Relaxed structures from a DFT study of a Si vacancy near the interface of Al2O3 on Si(001)

They can include metastable forms and reference structures, such as a clean host or a free molecule. Learned potentials proposed many of the starting structures, and made any amorphous part.

A periodic cell (Al54H4O93Si103), relaxed in r2SCAN:
254
Lattice="10.8885 0 0 0 10.8885 0 0.0498 0.3116 31.9149" pbc="T T T"
O 4.088 7.237 0.121
Si 2.764 3.245 0.517
Si 5.131 6.024 0.523
Si 6.224 10.717 0.487
Si 10.75 0.657 0.569
Si 3.203 8.474 0.7
Si 7.81 8.911 0.694
Si 6.816 7.084 1.825
Si 1.471 1.727 1.858
Si 9.511 9.949 1.887
Si 4.116 4.439 1.973
Si 4.446 9.932 2.013
Si 7.017 1.709 2.057
Si 1.662 7.372 2.128
Si 8.778 3.525 2.15
Si 2.817 0.292 3.196
Si 8.07 5.565 3.161
Si 10.833 8.469 3.204
Si 10.788 2.851 3.258
Si 5.427 2.966 3.281
Si 2.683 5.674 3.344
Si 8.178 0.225 3.446
Si 5.533 8.365 3.358
Si 9.503 6.958 4.521
Si 1.253 4.287 4.612
Si 1.441 9.783 4.568
Si 4.084 1.612 4.653
Si 6.76 4.318 4.67
Si 4.101 7.056 4.685
Si 6.85 9.697 4.743
Si 9.579 1.532 4.764
Si 0.053 0.154 6.037
Si 5.447 0.22 6.013
Si 2.668 2.938 5.974
Si 8.17 2.953 6.01
Si 5.414 5.647 6.041
Si 10.858 5.674 5.981
Si 8.204 8.297 6.009
Si 2.724 8.406 5.993
Si 1.362 7.022 7.343
Si 1.378 1.552 7.384
Si 6.82 1.573 7.37
Si 4.039 4.279 7.351
Si 9.522 4.304 7.371
Si 6.81 6.988 7.386
Si 4.088 9.742 7.375
Si 9.568 9.675 7.359
Si 2.727 0.19 8.743
Si 8.198 0.179 8.699
Si 5.427 2.933 8.701
Si 10.876 2.912 8.721
Si 2.718 5.646 8.713
Si 8.168 5.636 8.747
Si 0.021 8.356 8.737
Si 5.451 8.366 8.727
Si 9.532 1.537 10.105
Si 4.097 1.555 10.062
Si 1.362 4.274 10.064
Si 6.803 4.265 10.082
Si 4.1 6.982 10.09
Si 9.536 7.018 10.082
Si 1.363 9.713 10.113
Si 6.839 9.716 10.073
Si 5.492 0.222 11.395
Si 2.715 2.887 11.407
Si 10.89 5.646 11.404
Si 2.729 8.332 11.444
Si 10.885 0.172 11.493
Si 8.132 2.886 11.454
Si 5.5 5.647 11.461
Si 8.183 8.358 11.464
Si 4.136 4.207 12.716
Si 9.498 4.315 12.729
Si 4.154 9.721 12.696
Si 1.377 1.547 12.825
Si 1.352 6.965 12.805
Si 6.8 1.516 12.868
Si 6.875 6.995 12.874
Si 9.498 9.711 12.877
Si 2.793 5.546 14.025
Si 10.812 2.965 14.068
Si 5.502 8.451 14.12
Si 2.825 11.019 14.088
Si 5.417 2.891 14.197
Si 10.852 8.301 14.196
Si 8.123 0.172 14.295
Si 8.237 5.595 14.254
Si 4.124 6.998 15.274
Si 1.417 4.207 15.372
Si 1.413 9.695 15.401
Si 9.474 1.681 15.532
Si 4.077 1.492 15.589
Si 6.795 4.218 15.568
Si 9.576 6.955 15.707
Si 6.749 9.701 15.735
Si 0.424 0.622 16.438
Si 2.125 2.297 16.585
Si 2.654 8.154 16.645
Si 5.656 5.932 16.67
Si 0.5 5.812 16.776
Si 7.959 8.118 17.048
Si 5.584 0.444 17.115
Si 7.938 2.744 17.059
O 1.55 7.03 17.168
O 6.829 6.929 17.294
O 6.959 1.394 17.516
H 4.851 5.405 17.788
O 3.602 8.715 17.812
H 0.104 0.346 17.867
O 2.148 2.361 18.244
O 0.432 5.027 18.206
O 8.519 8.768 18.407
O 8.294 3.361 18.479
O 5.197 0.366 18.742
Al 1.622 0.841 19.309
Al 1.041 3.616 19.286
O 1.496 10.021 19.272
Al 7.035 0.884 19.426
Al 3.756 8.255 19.473
O 8.794 0.61 19.612
O 2.49 4.654 19.614
O 5.458 7.613 19.608
O 0.363 2.026 19.769
O 5.414 4.705 19.817
Al 1.169 6.047 19.758
O 7.934 5.617 19.858
O 2.265 7.462 19.994
Al 8.662 9.639 19.959
Al 6.271 6.148 20.053
O 10.698 7.216 20.079
Al 7.647 3.774 20.167
O 6.585 2.296 20.316
O 6.914 10.164 20.322
Al 0.868 8.776 20.363
Al 4.469 11.081 20.445
O 2.93 1.045 20.488
Al 3.91 4.417 20.581
O 0.248 4.695 20.565
Al 9.824 1.575 20.686
Al 9.131 6.64 20.703
O 4.301 9.386 20.721
O 10.195 9.648 20.828
Al 6.05 8.7 20.993
O 8.102 8.119 21.092
O 9.078 3.128 21.161
O 4.163 3.022 21.622
O 6.141 6.613 21.798
O 5.251 0.719 21.953
Al 2.838 1.906 22.039
O 3.432 5.481 22.009
Al 5.874 2.492 22.087
O 6.95 4.056 22.057
Al 10.443 4.485 22.148
O 1.397 9.146 22.112
O 10.523 0.92 22.157
O 9.083 5.709 22.237
O 1.555 3.139 22.341
Al 10.676 9.993 22.568
O 6.262 9.131 22.748
Al 4.691 6.422 22.766
O 7.409 1.657 22.885
Al 8.234 8.436 22.91
Al 6.721 10.919 22.943
Al 8.351 3.117 22.981
Al 2.209 4.643 23.007
O 0.754 5.612 23.04
Al 7.245 5.573 23.123
O 2.089 0.882 23.223
O 10.017 8.247 23.177
O 4.027 7.912 23.265
O 8.414 10.199 23.293
Al 0.481 1.915 23.446
O 10.101 3.236 23.427
Al 2.461 8.693 23.4
O 5.334 2.713 23.969
O 5.523 5.531 23.996
Al 0.047 6.965 23.974
O 7.664 7.164 23.997
O 7.977 4.344 24.317
Al 4.988 9.168 24.28
O 10.883 10.608 24.322
O 3.028 4.07 24.431
O 5.798 10.795 24.521
O 1.519 7.772 24.601
O 3.233 9.782 24.576
Al 4.784 4.177 24.749
Al 9.206 10.515 24.877
Al 2.034 0.328 24.962
Al 5.014 1.363 25.03
O 0.975 2.025 25.235
O 10.294 6.132 25.377
O 3.364 1.451 25.485
Al 8.9 5.071 25.592
Al 7.383 7.702 25.685
O 5.673 8.271 25.692
Al 2.309 3.045 25.844
O 8.5 9.143 25.79
O 8.69 0.884 26.004
Al 1.963 8.28 26.268
O 7.764 6.111 26.444
O 1.504 10.061 26.44
O 5.791 1.91 26.535
O 4.558 4.34 26.52
O 1.837 4.827 26.504
O 9.898 4.205 26.804
O 3.437 7.329 26.85
Al 7.333 1.279 27
Al 0.33 5.605 26.956
Al 3.33 5.552 27.142
O 0.751 7.406 27.252
Al 5.139 8.025 27.468
Al 8.263 9.584 27.521
O 2.884 2.69 27.555
Al 4.715 2.799 27.677
Al 9.657 2.753 27.732
O 7.232 8.197 27.727
Al 0.477 10.698 27.716
O 7.932 2.526 28.041
O 9.982 9.592 28.049
O 7.105 10.821 28.116
O 10.673 1.365 28.174
Al 7.573 6.502 28.184
O 5.653 6.463 28.299
O 4.753 9.33 28.512
Al 10.671 7.981 28.625
O 4.471 1.266 28.822
Al 2.733 1.515 28.847
O 9.345 6.869 28.77
O 3.314 5.187 28.927
O 0.533 5.311 28.862
O 1.822 10.882 28.932
O 5.58 3.665 29.006
O 7.908 5.043 29.12
Al 5.517 10.728 29.123
O 9.934 3.349 29.379
Al 7.29 3.458 29.421
Al 5.021 5.304 29.442
Al 9.711 5.218 29.536
Al 1.855 4.488 29.716
O 1.7 2.63 29.828
Al 10.926 1.993 29.947
O 0.658 8.475 29.989
Al 1.408 9.927 30.378
O 5.931 11.026 30.83
O 0.309 0.376 30.968
O 7.727 3.126 31.071
O 5.519 5.59 31.064
H 8.273 8.856 31.221
O 9.705 5.062 31.285
O 2.095 4.637 31.451
O 2.662 9.777 31.518
O 10.127 2.319 31.691
H 3.734 2.625 31.699
Si 9.055 3.692 31.811

A periodic cell (Al54H4O93Si103, charge -4), relaxed in r2SCAN:
254
Lattice="10.8885 0 0 0 10.8885 0 0.0498 0.3116 31.9149" pbc="T T T"
O 4.05 7.137 0.125
Si 8.321 2.556 0.475
Si 2.84 3.212 0.503
Si 5.13 5.98 0.545
Si 6.017 10.456 0.505
Si 10.74 0.476 0.702
Si 7.805 8.868 0.656
Si 2.979 8.226 0.774
Si 9.495 4.467 1.262
Si 1.274 6.878 1.71
Si 6.873 1.371 1.847
Si 1.513 1.718 1.814
Si 6.823 7.093 1.817
Si 9.574 9.748 1.931
Si 4.16 4.402 1.994
Si 4.296 9.722 1.967
Si 0.045 3.181 2.963
Si 8.327 5.71 2.973
Si 0.192 8.376 3.149
Si 2.883 0.297 3.163
Si 5.591 2.93 3.152
Si 2.736 5.802 3.238
Si 8.277 0.238 3.34
Si 5.58 8.39 3.359
Si 6.99 4.341 4.448
Si 9.676 1.744 4.484
Si 1.42 4.36 4.529
Si 9.633 7.056 4.484
Si 1.479 9.814 4.515
Si 4.208 1.631 4.571
Si 4.162 7.043 4.635
Si 6.941 9.745 4.692
Si 0.131 0.321 5.856
Si 2.797 2.984 5.894
Si 8.292 3.012 5.902
Si 0.077 5.705 5.91
Si 5.593 5.667 5.881
Si 2.814 8.451 5.937
Si 5.542 0.255 5.969
Si 8.316 8.366 5.964
Si 4.2 4.326 7.247
Si 9.677 9.809 7.248
Si 1.47 1.615 7.298
Si 6.931 1.632 7.294
Si 9.633 4.348 7.311
Si 6.921 7.016 7.307
Si 1.456 7.068 7.286
Si 4.175 9.774 7.33
Si 8.301 0.243 8.639
Si 5.536 2.977 8.64
Si 2.845 5.687 8.622
Si 0.113 8.447 8.642
Si 2.805 0.239 8.675
Si 0.099 2.963 8.664
Si 8.273 5.683 8.686
Si 5.552 8.389 8.659
Si 4.184 1.599 10.005
Si 1.481 4.324 10.004
Si 6.903 4.313 10.032
Si 4.196 7.019 10.037
Si 9.63 7.094 10.009
Si 6.942 9.752 10.007
Si 9.635 1.593 10.06
Si 1.451 9.766 10.064
Si 5.586 0.255 11.321
Si 0.109 5.711 11.319
Si 0.092 0.227 11.445
Si 2.801 2.923 11.355
Si 8.222 2.932 11.398
Si 5.592 5.687 11.407
Si 2.812 8.365 11.377
Si 8.273 8.401 11.408
Si 4.249 9.75 12.631
Si 4.219 4.247 12.671
Si 9.591 4.375 12.657
Si 1.463 1.596 12.8
Si 6.881 1.557 12.814
Si 1.439 7.006 12.758
Si 6.966 7.031 12.828
Si 9.583 9.759 12.832
Si 2.92 0.167 14
Si 10.887 3.018 13.994
Si 2.863 5.581 13.96
Si 5.501 2.913 14.142
Si 0.052 8.34 14.123
Si 5.581 8.474 14.052
Si 8.193 0.228 14.243
Si 8.326 5.634 14.181
Si 4.208 7.018 15.223
Si 1.488 4.239 15.322
Si 1.527 9.713 15.321
Si 4.136 1.526 15.533
Si 9.544 1.736 15.487
Si 6.896 4.239 15.511
Si 9.65 7.003 15.645
Si 6.811 9.741 15.674
Si 0.522 0.648 16.323
Si 2.174 2.323 16.496
Si 5.751 5.954 16.598
Si 2.727 8.163 16.575
Si 0.565 5.855 16.701
Si 5.629 0.471 17.035
Si 7.999 2.755 17.018
Si 8.011 8.146 16.98
O 1.624 7.053 17.148
O 6.884 6.965 17.288
O 6.996 1.418 17.511
H 4.968 5.402 17.726
H 0.195 0.342 17.761
O 3.608 8.732 17.804
O 2.148 2.396 18.185
O 0.45 5.088 18.167
O 8.538 8.77 18.381
O 8.336 3.33 18.482
O 5.23 0.387 18.708
Al 1.588 0.844 19.184
Al 1.021 3.621 19.189
O 1.452 10.019 19.305
Al 7.021 0.879 19.376
Al 3.715 8.244 19.446
O 8.78 0.585 19.6
O 2.448 4.648 19.64
O 0.341 2.035 19.694
Al 1.125 6.034 19.727
O 5.409 7.568 19.657
O 5.359 4.674 19.848
O 7.9 5.565 19.886
Al 8.64 9.611 19.926
O 2.23 7.454 20.003
Al 7.675 3.73 20.141
Al 6.236 6.102 20.081
O 10.668 7.195 20.107
O 6.593 2.279 20.32
O 6.912 10.146 20.32
Al 4.43 0.217 20.372
O 2.876 1.049 20.44
Al 0.837 8.758 20.363
O 0.183 4.675 20.523
Al 9.832 1.559 20.628
Al 3.858 4.389 20.6
Al 9.114 6.579 20.725
O 4.271 9.408 20.666
O 10.143 9.588 20.833
Al 6.003 8.719 20.954
O 8.056 8.056 21.099
O 9.076 3.089 21.186
O 4.101 2.984 21.643
O 6.116 6.521 21.838
O 5.23 0.697 21.903
Al 2.731 1.881 22.004
O 3.39 5.443 22.046
O 10.548 0.88 22.072
Al 5.837 2.466 22.077
O 6.93 4.003 22.096
Al 10.441 4.373 22.132
O 1.346 9.134 22.14
O 1.466 3.121 22.332
O 9.072 5.641 22.264
Al 10.61 9.97 22.539
O 6.181 9.085 22.729
Al 4.654 6.394 22.785
O 7.364 1.617 22.922
Al 8.175 8.369 22.91
Al 6.658 10.881 22.901
Al 8.312 3.076 23.006
Al 2.154 4.599 23.017
Al 7.205 5.519 23.148
O 0.702 5.564 23.064
O 9.966 8.226 23.209
O 2.078 0.873 23.273
O 3.958 7.882 23.277
O 8.331 10.146 23.26
Al 2.396 8.672 23.435
Al 0.384 1.754 23.522
O 10.055 3.129 23.469
O 5.295 2.701 23.981
O 5.466 5.502 24.033
Al 10.865 6.911 23.997
O 7.617 7.101 24.02
Al 4.946 9.132 24.276
O 10.733 10.726 24.262
O 7.949 4.301 24.369
O 2.951 4.039 24.459
O 5.743 10.769 24.499
O 1.432 7.772 24.632
O 3.192 9.753 24.616
Al 4.71 4.149 24.761
Al 9.104 10.428 24.851
Al 2.1 0.35 25.035
Al 5.044 1.36 25.064
O 0.98 1.964 25.3
O 10.24 6.085 25.414
O 3.401 1.459 25.56
Al 8.858 5.022 25.664
Al 7.354 7.635 25.727
O 5.637 8.221 25.672
O 8.514 9.009 25.727
Al 2.254 3.059 25.899
O 8.529 0.592 26.156
Al 1.867 8.292 26.306
O 1.41 10.096 26.448
O 4.469 4.339 26.523
O 7.738 6.063 26.542
O 5.804 1.953 26.564
O 1.75 4.834 26.552
O 3.36 7.326 26.845
O 9.868 4.208 26.918
Al 7.307 1.32 27.146
Al 0.251 5.612 27.067
Al 3.252 5.555 27.159
O 0.647 7.414 27.28
Al 5.086 8.028 27.443
Al 8.2 9.698 27.401
O 2.815 2.716 27.602
Al 4.658 2.805 27.695
O 7.227 8.233 27.68
Al 0.405 10.775 27.779
Al 9.649 2.911 28.04
O 9.903 9.651 28.002
O 7.923 2.61 28.119
O 7.019 10.842 28.197
O 10.563 1.428 28.341
O 5.625 6.515 28.333
Al 7.566 6.552 28.288
O 4.652 9.379 28.382
Al 10.558 8.061 28.63
O 4.417 1.304 28.838
Al 2.67 1.568 28.924
O 3.25 5.225 28.936
O 9.282 6.93 28.934
O 1.796 10.924 28.937
O 5.531 3.737 28.961
O 0.442 5.332 28.978
Al 5.416 10.711 29.14
O 7.892 5.108 29.324
Al 7.201 3.529 29.496
Al 4.954 5.356 29.47
O 9.88 3.433 29.703
Al 1.806 4.515 29.78
O 1.604 2.66 29.878
Al 9.671 5.322 29.911
O 0.617 8.568 29.913
Al 10.835 1.997 30.183
Al 1.439 9.939 30.408
O 5.747 10.863 30.834
O 0.389 0.39 31.04
O 7.465 2.921 31.056
O 5.547 5.574 31.055
H 8.272 8.82 31.178
O 2.152 4.633 31.469
O 2.648 9.625 31.535
H 3.806 2.655 31.597
O 9.826 5.431 31.678
O 9.779 1.957 31.872

A periodic cell (Al54H4O93Si103, charge -3, net moment 1 μB), relaxed in r2SCAN:
254
Lattice="10.8885 0 0 0 10.8885 0 0.0498 0.3116 31.9149" pbc="T T T"
O 4.159 7.092 0.106
Si 6.076 10.401 0.5
Si 2.696 3.168 0.594
Si 5.216 5.916 0.574
Si 10.838 0.433 0.689
Si 8.55 2.584 0.676
Si 0.286 5.14 0.698
Si 3.135 8.259 0.657
Si 7.833 8.762 0.662
Si 1.433 6.991 1.749
Si 6.894 1.343 1.812
Si 6.982 6.908 1.85
Si 1.445 1.688 1.904
Si 9.555 9.756 1.905
Si 4.122 4.378 1.976
Si 4.376 9.673 1.982
Si 10.126 3.723 2.473
Si 2.876 0.238 3.109
Si 5.548 2.872 3.124
Si 0.076 8.342 3.149
Si 8.437 5.472 3.178
Si 8.22 0.193 3.348
Si 2.707 5.701 3.299
Si 5.634 8.249 3.338
Si 9.573 1.838 4.332
Si 1.166 4.274 4.352
Si 4.139 1.598 4.542
Si 6.874 4.293 4.515
Si 1.444 9.789 4.46
Si 4.119 7.025 4.621
Si 9.583 7.017 4.562
Si 6.886 9.695 4.676
Si 0.051 0.364 5.72
Si 2.662 2.989 5.775
Si 5.485 0.229 5.94
Si 8.21 2.949 5.903
Si 5.491 5.637 5.904
Si 0.074 5.67 5.909
Si 2.757 8.436 5.913
Si 8.261 8.366 5.982
Si 1.404 1.596 7.218
Si 4.081 4.281 7.207
Si 9.639 9.837 7.196
Si 6.864 1.59 7.294
Si 9.575 4.319 7.271
Si 1.415 7.049 7.28
Si 6.861 6.989 7.298
Si 4.122 9.754 7.303
Si 2.742 0.229 8.629
Si 8.254 0.223 8.629
Si 0.042 2.933 8.624
Si 5.455 2.955 8.609
Si 2.788 5.664 8.62
Si 5.498 8.371 8.649
Si 0.065 8.452 8.606
Si 8.225 5.651 8.665
Si 4.12 1.58 9.979
Si 9.585 1.578 10.042
Si 1.415 4.298 9.981
Si 6.842 4.289 10.004
Si 4.148 6.997 10.026
Si 9.583 7.081 9.974
Si 6.893 9.733 9.993
Si 1.401 9.757 10.037
Si 5.531 0.242 11.309
Si 2.752 2.911 11.346
Si 0.053 5.695 11.306
Si 0.044 0.211 11.437
Si 8.172 2.919 11.388
Si 5.548 5.667 11.402
Si 2.766 8.358 11.366
Si 8.23 8.381 11.398
Si 4.201 9.74 12.629
Si 4.176 4.229 12.667
Si 9.542 4.36 12.653
Si 1.393 6.992 12.742
Si 6.835 1.541 12.803
Si 1.418 1.583 12.788
Si 6.924 7.015 12.821
Si 9.54 9.74 12.823
Si 2.878 0.16 14.015
Si 10.846 3.005 14.002
Si 2.825 5.572 13.963
Si 5.463 2.905 14.149
Si 10.901 8.328 14.13
Si 5.542 8.466 14.056
Si 8.153 0.207 14.241
Si 8.285 5.619 14.193
Si 4.173 7.007 15.227
Si 1.451 4.231 15.326
Si 1.484 9.708 15.335
Si 4.107 1.516 15.549
Si 9.509 1.714 15.487
Si 6.857 4.226 15.529
Si 9.616 6.987 15.652
Si 6.776 9.727 15.685
Si 0.482 0.641 16.35
Si 2.148 2.32 16.523
Si 5.71 5.943 16.618
Si 2.702 8.163 16.589
Si 0.539 5.847 16.717
Si 7.978 2.742 17.038
Si 7.983 8.135 16.992
Si 5.602 0.463 17.07
O 1.593 7.054 17.144
O 6.853 6.953 17.287
O 6.977 1.405 17.523
H 4.921 5.402 17.746
H 0.162 0.345 17.786
O 3.603 8.716 17.808
O 2.138 2.392 18.205
O 0.453 5.079 18.175
O 8.522 8.765 18.38
O 8.336 3.319 18.492
O 5.207 0.387 18.735
Al 1.589 0.854 19.227
Al 1.002 3.629 19.224
O 1.461 10.029 19.302
Al 7.019 0.869 19.404
Al 3.724 8.241 19.458
O 8.778 0.576 19.613
O 0.332 2.038 19.71
O 2.432 4.647 19.677
Al 1.126 6.042 19.746
O 5.415 7.565 19.672
O 5.344 4.684 19.858
O 7.909 5.551 19.903
Al 8.642 9.59 19.937
O 2.235 7.46 20.01
Al 6.245 6.096 20.102
O 10.676 7.209 20.11
Al 7.695 3.719 20.169
O 6.597 2.279 20.334
O 6.914 10.131 20.325
Al 4.416 0.224 20.411
Al 0.844 8.77 20.371
O 2.863 1.06 20.484
O 0.138 4.7 20.52
Al 3.855 4.395 20.63
Al 9.834 1.538 20.652
Al 9.146 6.541 20.744
O 4.269 9.409 20.678
O 10.15 9.597 20.835
Al 5.999 8.716 20.968
O 8.085 8.04 21.102
O 9.092 3.069 21.212
O 4.105 2.988 21.677
O 5.247 0.699 21.92
O 6.137 6.525 21.853
Al 2.695 1.927 22.031
O 10.577 0.873 22.084
Al 5.846 2.473 22.102
O 6.946 4.004 22.1
O 3.415 5.462 22.067
O 1.356 9.162 22.147
Al 10.511 4.335 22.164
O 1.469 3.203 22.29
O 9.104 5.616 22.29
Al 10.603 9.97 22.55
O 6.191 9.091 22.737
Al 4.681 6.402 22.809
O 7.382 1.618 22.934
Al 8.197 8.367 22.905
Al 6.671 10.886 22.905
Al 8.336 3.076 23.016
Al 2.19 4.623 23.049
O 0.732 5.577 23.081
Al 7.233 5.517 23.153
O 9.987 8.239 23.22
O 2.068 0.927 23.323
O 3.98 7.893 23.28
O 8.341 10.145 23.254
Al 2.423 8.689 23.425
O 10.079 3.095 23.51
Al 0.333 1.669 23.625
O 5.341 2.719 24.017
Al 10.891 6.924 23.999
O 7.64 7.107 24.016
O 5.492 5.511 24.057
Al 4.972 9.145 24.277
O 10.685 10.774 24.28
O 7.969 4.298 24.371
O 2.986 4.025 24.479
O 5.783 10.777 24.518
O 1.466 7.785 24.623
O 3.229 9.776 24.601
Al 4.743 4.162 24.803
Al 9.061 10.461 24.866
Al 2.186 0.372 25.071
Al 5.119 1.379 25.105
O 1.018 1.939 25.385
O 10.259 6.087 25.41
O 3.471 1.477 25.599
Al 8.869 5.029 25.662
Al 7.352 7.64 25.712
O 5.64 8.221 25.673
O 8.492 9.033 25.735
Al 2.297 3.063 25.933
O 8.539 0.631 26.186
Al 1.917 8.3 26.293
O 1.452 10.104 26.424
O 7.727 6.065 26.517
O 5.865 1.979 26.613
O 4.504 4.351 26.577
O 1.792 4.837 26.561
O 9.865 4.216 26.923
O 3.386 7.315 26.877
Al 0.282 5.63 27.024
Al 7.349 1.339 27.232
Al 3.275 5.551 27.228
O 0.69 7.433 27.241
Al 8.207 9.689 27.418
Al 5.108 8.022 27.454
O 2.863 2.738 27.642
Al 4.715 2.812 27.749
O 7.212 8.23 27.687
Al 0.427 10.815 27.729
O 9.934 9.675 27.975
Al 9.673 2.929 28.065
O 7.039 10.826 28.224
O 7.962 2.58 28.278
O 5.626 6.494 28.35
Al 7.575 6.549 28.255
O 10.593 1.449 28.351
O 4.658 9.375 28.384
Al 10.601 8.088 28.576
O 9.329 6.935 28.785
O 4.446 1.3 28.872
Al 2.701 1.567 28.935
O 0.506 5.348 28.895
O 1.82 10.932 28.892
O 5.604 3.713 29.04
O 3.261 5.194 29.049
Al 5.432 10.693 29.15
O 7.945 5.141 29.312
Al 4.998 5.331 29.507
O 9.974 3.482 29.709
Al 7.279 3.571 29.652
Al 1.76 4.485 29.788
Al 9.734 5.378 29.769
O 1.64 2.662 29.915
O 0.645 8.536 29.896
Al 10.854 1.981 30.194
Al 1.484 9.918 30.348
O 5.801 10.841 30.835
O 0.435 0.345 31.004
O 5.617 5.511 31.082
H 8.299 8.72 31.18
O 7.704 3.25 31.278
H 3.616 3.074 31.356
O 10.151 5.719 31.437
O 2.785 9.573 31.37
O 1.664 4.635 31.659
O 9.86 1.923 31.847
